Calculated properties

| crystal | symmetry | system | measured | method | remark | result |
|---|---|---|---|---|---|---|
| Hf4PdZn | Cmmm | - | - | PBEsol | - | min. optical phonon freq. at Γ (imag. as negative) 71.33 1/cm |
| Ba2ZrTiO6 | Fm-3m | - | - | LDA | - | theoretical minimum vertical band gap 2.284 eV |
| MgTe | F-43m | - | - | LDA | - | mean electronic dielectric constant ε_∞ 5.655; directionally averaged long-wavelength refractive index 2.378; extraordinary minus ordinary refractive index 0.000 |
| Ba2SiGeO6 | P21 | - | - | PBEsol | - | mean atomic volume 16.3 Å³/atom |
| Ca2MgF6 | I4/mmm | - | - | r2SCAN | - | mean atomic volume 12.2 Å³/atom |
| Sr2SnS3Se | Ama2 | - | - | evGW0@r²SCAN | - | theoretical minimum vertical band gap 4.111 eV |
| Sb2O5 (antimony(V) oxide) | Fdd2 | +2% biaxial strain in the (001) plane | unstrained Sb2O5 (C2/c): density 6.7 g/cm³ | r2SCAN | doubtful: two programs disagree under PBEsol | c-axis length 4.704 Å; density 5.330 g cm⁻³; shortest Sb nearest-neighbour distance 1.911 Å; longest Sb–neighbour distance in the first coordination sphere 1.982 Å; out-of-plane strain normal to (001) -4.152 % |
| SiGe | P4322 | -1.2% uniaxial strain along [001] | - | r2SCAN | - | average strain perpendicular to the loading direction 0.330 % |